Simulation summary

When breithauptite (nickel antimonide) (space group P6₃/mmc, no. 194) (+2% uniaxial strain along [0001], other dimensions held) is calculated with r²SCAN, the lowest ω_opt(Γ) (< 0 if imaginary) is 128.8 1/cm.
When CuInTe2 (space group I-42d) is calculated with GGA-PBE, the lowest ω_opt(Γ) (< 0 if imaginary) is 49.67 1/cm.
We ran MACE-MPA-0 (machine-learned potential) on Ba₂PbHfO₆ (space group Fm3̄m, no. 225) (on the lattice of Ba2PbTiO6) and found that its lowest ω_opt(Γ) (< 0 if imaginary) is -105.0 1/cm.
We ran GGA-PBE on In₃ScAl₂N₆ (space group P31m, no. 157) and found that its lowest ω_opt(Γ) (< 0 if imaginary) is 129.7 1/cm.